Simulation summary

With PBEsol on HSE06 geometries, we obtain for a Ge–Ta defect pair (Ge(Zr)–Ta(Zr)) in m-zirconia (charge 0, spin 1/2, about C1 symmetry, nucleus: Ge with 3 O at 1.84 to 1.86 Å, part of the defect and with the most spin) (remark: this charge is never the stable one; the isotropic part lacks core polarization) an isotropic ⁷³Ge hyperfine coupling a of -940 MHz and an axial ⁷³Ge hyperfine coupling b (A∥ = a + 2b) of -12.8 MHz.
Calculations on the band of the rock of CH3 bonded to Si (the highest in wavenumber of 3 such; 3 modes per cell) at the reacting site before the step O-SiMe3* + InMe3 → O-InMe2* + SiMe4 (earlier: SiMe3(NMe2) binds at O-H and loses NMe2 as HNMe2) on (101)-oriented alpha-cristobalite SiO2 with 4.9 Q3 Si-OH surface sites per nm² (slab model with a cell area of 1.6 nm²) with r²SCAN+rVV10 (remark: not checked against measurements) yield an infrared intensity (per cell, field normal to the surface) of 33 km/mol.
Calculations on the aqueous cleavage of the Al-Sb bond of AlCl2(H2O)-SbH2 (a cluster model of AlSb) by HCl (3 further explicit waters, etchant at 1 mol/L, its parts already together, direct path with no adduct) with ωB97M-V/C-PCM//B3LYP-D4 (remark: this method missed its lab check; includes the metal's uptake of water; the metal may hold too few waters) yield a Gibbs energy of the reactant complex relative to the separated reactants (25 °C) of 7.2 kJ/mol, a Gibbs energy of the first transition state relative to the separated reactants (H transfer, 25 °C) of 41.4 kJ/mol, a Gibbs energy of the intermediate relative to the separated reactants (with the bond whole and no new group other than water on the metal, 25 °C) of -73.7 kJ/mol, a Gibbs energy of the second transition state relative to the separated reactants (Al-Cl forms and Al-Sb breaks, 25 °C) of -15.8 kJ/mol and a Gibbs energy of the product complex relative to the separated reactants (25 °C) of -89.9 kJ/mol.
Calculations on the etch step *OH + *OH → *O + H2O(g) (H2O forming from OH and a neighbouring OH; once the site has reacted with 2 HF) on In2O3(111) (bixbyite, Ia-3, clean surface) (lateral cell size: 1.78 nm²) with HSE06-D3(BJ)//r²SCAN+rVV10 (remark: not checked against measurements; other bonds change too; the initial surface may have a lower form) yield a reaction energy (to the separated products, at the best site found) of 1.76 eV.
Calculations on the reaction (CH3)3CNH2* → (CH3)3CNH* + H* on Mo(110) precovered with 1.7 PhEt per nm² (1.75 nm² cell, PhEt: ethylbenzene) with r²SCAN+rVV10//rev-vdW-DF2 (remark: the same calculation in rev-vdW-DF2 missed its lab check on clean surfaces' barriers; the barrier may be too high, as the path starts above the reactants' lowest state; the layer rearranges into a higher form than its reference, and a lower one may exist; the search may have missed a lower arrangement of the layer; any barrier to entering the layer is left out) yield an energy of the transition state relative to the gas-phase reactant of -0.28 eV.
With RPBE//rev-vdW-DF2, we obtain for CH3O on PF3-precovered Ir(111) (2.9 PF3/nm²) (periodic surface cell of 1.03 square nanometres) (remark: the same calculation in rev-vdW-DF2 missed its lab check on clean surfaces) a formation energy (against CH4(g), H2O(g) and H2(g)) of 2.03 eV and a change in adsorption energy from the clean surface (positive if weaker) of 0.05 eV.
Calculations on an NbOI2-type monolayer of NbOClI (Cl above, I below) (in a form with no polar shift, on its own relaxed lattice) with LDA (remark: not checked against measurements; it has no polar well) yield an energy relative to the polar form of -0.01 meV per 8-atom cell.
With HSE06, we obtain for B on Al's site next to interstitial N in wurtzite AlN (P63mc) (charge 0, spin 1/2, about Cs symmetry, nucleus: N with 1 B at 1.64 Å and 3 Al at 1.91 to 1.95 Å, 2.59 Å from the atom with the most spin, mean of 2 alike) a principal ¹⁴N hyperfine value (smallest in size) of 5.38 MHz, a principal ¹⁴N hyperfine value (middle in size) of 5.41 MHz, a principal ¹⁴N hyperfine value (largest in size) of 9.59 MHz and a core-polarization part of the isotropic ¹⁴N hyperfine coupling of -1.14 MHz.